{"compound": "CaRhSb (calcium rhodium antimonide)", "space_group": "Pnma, no. 62", "system": "compare: mixture", "method": "DFT-PBEsol", "GGA-PBEsol atomic volume [Å³ per atom]": 21.11, "energy of formation ΔE_f (GGA-PBEsol) [eV per atom]": -0.827}
{"compound": "Li3Bi5(PO4)6", "space_group": "P1", "method": "DFT-r2SCAN", "separation between the STH level and the top of the valence band [eV]": 2.70, "self-trapped hole (STH) binding energy [eV]": 1.011}
{"compound": "barium pentatitanate", "space_group": "P21/c, no. 14", "system": "Rb_Ba", "method": "the study of a defect in DD-RSH-CAM (with r2SCAN's lattice and size correction)", "donor ionisation energy E_C − E_D calculated with DD-RSH-CAM [eV]": 3.44, "defect acceptor ionization energy E_A − E_V from DD-RSH-CAM [eV]": 2.09, "depth of the deepest CTL from the closest band edge (DD-RSH-CAM functional) [eV]": 2.09}
{"compound": "Cs-Sn-Bi compound Cs2SnBi2", "space_group": "C2/m, no. 12", "method": "r2SCAN+rVV10", "cell volume per atom [Å³ per atom]": 43}
{"compound": "CaNi2Ge2", "space_group": "I4/mmm", "system": "(103) surface", "method": "RPBE", "RPBE adsorption energy of CO [eV]": -1.15}
{"compound": "Ni2Te3O8", "space_group": "C2/c", "method": "DFT-r2SCAN", "maximum local magnetic moment [μB]": 1.63, "μ_0M_s [T]": 0.00, "energy of the lowest non-ferromagnetic order relative to the ferromagnetic state [meV per magnetic atom]": -15}
{"compound": "Ti4N5 (titanium nitride)", "space_group": "I4/m, no. 87", "method": "r2SCAN+rVV10", "cell volume per atom [Å³ per atom]": 10}
{"compound": "Nb-Au-Al compound Nb2AuAl3", "space_group": "P63/mmc, no. 194", "method": "DFT-r2SCAN", "cell volume per atom [Å³ per atom]": 16}